Computed values

sapphire (Al₂O₃), gold atom occupying an aluminum lattice site, charge -1, spin 1/2, about C1 symmetry, nucleus: Al with 6 O at 1.84 to 2.01 Å, 2.86 Å from the atom with the most spin by DD-PBE0 on HSE06 geometries -> quadrupole coupling constant C_Q(²⁷Al) 1.85 MHz, net spin within the atom's Voronoi cell -0.003 electrons
wurtzite AlN, zirconium atom occupying an aluminum lattice site paired with a silicon atom occupying an aluminum lattice site, charge 0, spin 1, about C1 symmetry, nucleus: Al with 4 N at 1.89 to 1.94 Å, 2.8 Å from the atom with the most spin by r2SCAN on HSE06 geometries -> quadrupole coupling constant C_Q(²⁷Al) 3.70 MHz, net spin within the atom's Voronoi cell 0.127 electrons